CaLaY2Te4 (Cmmm); optB86b-vdW (remark: doubtful: it includes the strain energy of another functional's geometry); relative energy E_rel (reference: P2/m ordering): 17.74 meV/atom
cubic Cr2Ru (Fd-3m), external pressure of 1.5 GPa; r2SCAN meta-GGA; cell volume per atom: 12.0 Å³ per atom
Ag2SbGaSe4 (Aem2); HSE06 hybrid DFT; calculated electronic band gap: 1.19 eV
trigonal NiAuCu3In (P3m1); RPA@r2SCAN; formation energy from the elements: -0.01 eV per atom
tetragonal Pb2ZrO2Se2 (I4/mmm), +2% [110] uniaxial strain; SOGGA; cell volume per atom: 19.9 Å³ per atom
orthorhombic CrMoB8 (Pmn21), external pressure of 8 GPa; r2SCAN meta-GGA; length of lattice vector a: 2.883 angstrom; b lattice parameter: 11.14 angstrom; c-axis lattice parameter: 4.803 angstrom; volumetric mass density: 5.048 g/cm³; ⟨d_NN⟩: 1.812 angstrom; average distance from the Mo site to its 12 nearest neighbors: 2.243 angstrom
tetragonal CrRh4NiAl2 (P4/mmm); BEEF-vdW; net spin moment: 0.48 μB per atom
SrZrTi2O7 (C2); r2SCAN-L; cell volume per atom: 14.7 Å³ per atom
FePdNi (P-6m2); r2SCAN meta-GGA; volumetric mass density: 9.645 g/cm³; ⟨d_NN⟩: 2.449 angstrom; length of lattice vector a: 4.114 angstrom; c-axis lattice parameter: 2.596 angstrom; shortest interatomic distance involving Pd: 2.596 angstrom
MgNi5Sn (P4/mmm); HSEsol; calculated electronic band gap: 0.00 eV
Ga2GeO5 (Pnnm); DFT (PBEsol); cell volume per atom: 12.4 Å³ per atom
cubic CS2 (Pa-3), -0.8% biaxial strain parallel to (001); r2SCAN+D3(BJ); calculated electronic band gap: 3.37 eV
tetragonal Pd8Cu (I4/mmm); GFN1-xTB (tight binding) (remark: without LO-TO splitting); maximum zone-center phonon frequency (no LO-TO splitting): 168 cm-1
Mg2RuH6 (Fm-3m); HSE06 hybrid DFT; CBM effective mass: 0.69 m₀
orthorhombic MoFeGa (Imm2), magnetic ordering: 120° spiral; r2SCAN meta-GGA (remark: doubtful: it relaxed to a cell whose proportions differ from the given one's by over 8%); calculated electronic band gap: 0.00 eV
cubic VCo2Pb (Fm-3m); DFT (PBEsol); lowest optical phonon frequency at Γ (imaginary shown as negative): 177.1 cm-1
monoclinic HfZrB (P2/m), -1.6% biaxial strain parallel to (001); MACE-MPA-0 (machine-learned potential); cell volume per atom: 16.3 Å³ per atom
monoclinic Mg2Zn4Se5Te (Cm); r2SCAN meta-GGA; CBM effective mass: 0.15 m₀
Ge3Si2C (P3m1), at 4 GPa; rMS-RPBEl; density of states N(E) averaged over approximately E_F ± 0.4 eV: 0.117 states/eV per atom
wurtzite CdSe (P63mc), -2.4% uniaxial strain along [1-100]; HSE06 hybrid DFT; length of lattice vector a: 4.282 angstrom; c-axis lattice parameter: 7.124 angstrom; volumetric mass density: 5.521 g/cm³; ⟨d_NN⟩: 2.646 angstrom; shortest Cd–neighbor distance in the first coordination shell: 2.646 angstrom; longest Cd bond length in the first coordination shell: 2.662 angstrom; vs measured: unstrained CdSe (P63mc): a = 6.05 Å, density 5.74 g/cm³ (300 K)
trigonal V2SnO6 (P-31m), antiferromagnetic order between adjacent (11-20) planes; DFT (PBEsol); cell volume per atom: 10.4 Å³ per atom
hexagonal PtNi3Si2 (P-6m2); MS0; cell volume per atom: 11.7 Å³ per atom
Sr3Ge2O7 (I4/mmm), +1.5% uniaxial strain along [110]; HSE06 hybrid DFT; calculated lowest direct bandgap: 3.768 eV
trigonal PbCd5S4Se2 (P3m1); PBE0; calculated electronic band gap: 2.28 eV
Mn4P2O9 (Pnma); DFT (PBEsol); direction-averaged hole mass m_h (harmonic mean): 2.329 m₀; Voigt–Reuss–Hill shear modulus: 30.95 GPa; modulus of elasticity (Hill average): 82.85 GPa; maximum site-projected spin moment: 4.199 μ_B; Voigt-Reuss-Hill Poisson ratio ν_VRH: 0.338; longitudinal wave velocity of the polycrystalline aggregate: 5.841 km/s
trigonal GeAs4STe6 (P-3m1); LDA (VWN); calculated electronic band gap: 0.33 eV
Ca2Cu3Zn (R-3m); HSE06 hybrid DFT; calculated electronic band gap: 0.00 eV
orthorhombic Ru2Co3Rh (Pmm2); DFT (PBEsol); formation energy from the elements: 0.12 eV per atom
monoclinic Ba3Ga4Ge2 (C2/m); r2SCAN meta-GGA; volumetric mass density: 5.488 g/cm³; ⟨d_NN⟩: 2.845 angstrom; length of lattice vector a: 12.72 angstrom; b lattice parameter: 4.372 angstrom; c-axis lattice parameter: 9.107 angstrom; angle between the a and c axes of the conventional cell: 92.12 degrees
orthorhombic NbNiSi3 (Cmmm); r2SCAN+rVV10; density of states N(E) averaged over approximately E_F ± 0.2 eV: 0.468 states/eV per atom
monoclinic CsAgS3 (C2/c), +2% equibiaxial strain in (001), other strain components zero; DFT (PBEsol); CBM effective mass: 0.47 m₀
monoclinic TaNb2VO10 (Cm), external pressure of 6 GPa; r2SCAN meta-GGA; cell volume per atom: 12.4 Å³ per atom